Computed values

## orthorhombic La₂MgSi₂ (space group No. 65)
r²SCAN results
average volume per atom: 26 Å³ per atom

## ZnGaPS (space group Pmn21)
HSE results
average volume per atom: 20 Å³ per atom

## NaRh5P3 (space group Cmcm)
r²SCAN results
average volume per atom: 16 Å³ per atom

## orthorhombic ZnAl₂P₂S (space group No. 36)
HSEsol results
average volume per atom: 20 Å³ per atom